Computed values

Calculations on the fcc Rh Σ3(111)[1-10] symmetric tilt GB (coherent twin) with Mn solute (replacing Rh, 3.2 solute atoms per nm²) with DFT (PBEsol) yield a local magnetic moment on the Mn solute of 2.95 μ_B.
With DFT (LDA), we obtain for the Σ11 (113) symmetric tilt grain boundary about the [1-10] axis in fluorite CoSi2, with Mn substituting for Co (solute coverage of 1.07 nm⁻²) (remark: the functionals differ on the solute's moment) a local magnetic moment on the Mn solute of 0.61 μ_B.
Calculations on Mn at the Σ9 (221)[1-10] symmetric tilt grain boundary in fcc Cu (substituting for Cu, 2.61 solute atoms per nm²) with DFT (LDA) yield a local magnetic moment on the Mn solute of 3.59 μ_B.
Calculations on Mn at the Σ = 9 (114)[1-10] symmetric tilt grain boundary in bcc Mo (replacing Mo, 2.37 solute atoms per nm²) with DFT (PBEsol) (remark: the functionals differ on the solute's moment) yield a local magnetic moment on the Mn solute of 0.00 μ_B.
With DFT (PBEsol), we obtain for Mn guest atoms at the symmetric (10-13)[1-210] tilt boundary of hcp Ru (replacing Ru, 1.5 solute atoms per nm²) a local magnetic moment on the Mn solute of 2.26 μ_B.
With DFT (LDA), we obtain for the Mn-substituted Σ5 (310)[001] STGB (Al site) of CsCl-type RuAl (solute coverage of 3.55 nm⁻²) a local magnetic moment on the Mn solute of 2.95 μ_B.
Calculations on the Mn-decorated Σ9 (221)[1-10] symmetric tilt grain boundary in fcc Ir (replacing Ir, 4.51 solute atoms per nm²) with DFT (PBEsol) yield a local magnetic moment on the Mn solute of 2.84 μ_B.
Calculations on Mn on the Ni site at the (110) twin boundary in MnP-type NiSi (solute coverage of 2.94 nm⁻²) with DFT (r2SCAN) (remark: the functionals differ on the solute's moment) yield a local magnetic moment on the Mn solute of 2.14 μ_B.
Calculations on Mn substituting for Ni at the Σ3 (112)[1-10] symmetric tilt grain boundary in CsCl-type NiAl (2.49 solute atoms per nm²) with DFT (LDA) yield a local magnetic moment on the Mn solute of 2.04 μ_B.
Calculations on Mn substituting for Cu at the (101)[010] symmetric tilt grain boundary in θ-CuAl2 (solute coverage of 4.34 nm⁻²) with DFT (PBEsol) (remark: a lower structure of the clean boundary exists; the solute's site lies off the boundary plane; the functionals differ on the solute's moment) yield a local magnetic moment on the Mn solute of 1.53 μ_B.
Calculations on Mn on the Ti sublattice at the (011) twin in C54 TiSi2 (0.88 solute atoms per nm², axes named a < b < c) with DFT (r2SCAN) (remark: the solute's site lies off the boundary plane; the functionals differ on the solute's moment) yield a local magnetic moment on the Mn solute of 2.24 μ_B.
Calculations on the C11b MoSi2 (112)[1-10] symmetric tilt GB with Mn on Mo sites (solute coverage of 4.89 nm⁻²) with DFT (r2SCAN) (remark: the functionals differ on the solute's moment) yield a local magnetic moment on the Mn solute of 1.28 μ_B.